Computed values

At the HSE06 on r2SCAN+rVV10 geometries level, ZrO2 in the antipolar orthorhombic phase, space group Pbca (No. 61) (pinned to the (101) surface mesh of the polar phase at -3% biaxial strain, own lowest-energy film orientation) (remark: not checked against measurements) shows a ΔE_HOMO relative to the polar Pca2_1 film, aligned at the anions of -0.06 eV and a CBO with respect to the polar Pca21 film, aligned at the anions of -0.08 eV. According to DFT-PBEsol, the amorphous phase of Ta54Si36N10 (liquid-quenched) (remark: a learned potential made the glass) has a density d of 12.1 g/cc.